Simulation summary

optB88-vdW run on YRh6Si4 (P-6m2), substitutional platinum on the rhodium site (Pt_Rh) (4-fold site), 1 in 18 (remark: doubtful: it includes the strain energy of another functional's geometry) finished: substitution energy = -0.10 eV
DFT-r2SCAN run on (010) ordered Cd0.4Hg0.6S0.6Se0.4 surface (Imm2), 6.3 Å film finished: ionization energy = 5.60 eV
HISS run on ordered Mg0.375Zn0.625S0.625Te0.375 (P3m1) finished: theoretical widest gap near the Fermi level = 1.699 eV, theoretical gap between filled and empty levels = 1.699 eV
DFT (LDA) run on Co4Al (C2/m) finished: density of states within about 0.4 eV of the Fermi level = 1.165 states/eV per atom, spin polarisation near the Fermi level = -41.39 %, largest spin moment on one atom = 1.581 μB
DFT (LDA) run on TlCdInBr6, film, in (11-20) orientation,, about 10 Å thick, with Cl for the outermost Br finished: electron affinity = 4.39 eV
MACE-MPA-0 (machine-learned potential) run on YBi3C6N12 (R3) finished: formation energy = -0.15 eV/atom
DFT-PBEsol run on MnFe2Al (I4/mmm), substitutional gold on the iron site (Au_Fe), 1 in 16 (remark: doubtful: the moment doesn't fit the electron count, so bands are partly filled on this k-mesh) finished: net spin moment of the cell = 2.07 μB, largest spin moment on one atom = 2.418 μB
DFT-PBEsol run on (110) PtNi5 surface (P4/mmm), 5.5 Å film finished: density of states within about 0.2 eV of the Fermi level = 1.750 states/eV per atom, spin polarisation near the Fermi level = -60.86 %, largest spin moment on one atom = 0.778 μB
r2SCAN+SOC run on Zr5Ga3 (P6_3/mcm), substitutional hafnium on the zirconium site (Hf_Zr) (8-fold site), 1 in 20 (remark: doubtful: it includes the strain energy of another functional's geometry) finished: substitution energy = 0.08 eV
DFT-PBEsol run on MnNi3Sn8 (P422) finished: volume = 18.6 Å³/atom
DFT-r2SCAN run on ordered KI0.75Cl0.25 (Pm-3m) finished: mean electron effective mass = 0.37 m_e
HSE06+D3(BJ) run on ordered Hf0.5Zr0.5Se5 (Amm2) finished: volume = 24.5 Å³/atom